Simulation summary

BaIrSb2 (space group Cmcm, #63) was studied in r2SCAN+rVV10, where its permittivity at 633 nm (ε1) equals 2.4 and its permittivity at 633 nm (ε2) equals 13. Within r²SCAN, HfRh4Zn2Ga (space group P4/mmm, #123) is found to have a permittivity at 633 nm (ε1) of 7.2 and a permittivity at 633 nm (ε2) of 18. CaLaRh2As2 (space group Imm2, #44) was studied in r²SCAN, where its permittivity at 633 nm (ε1) equals 0.37 and its permittivity at 633 nm (ε2) equals 17. Within r²SCAN, YNi9Si3 (space group C2/m, #12) is found to have a permittivity at 633 nm (ε1) of -7.7 and a permittivity at 633 nm (ε2) of 21.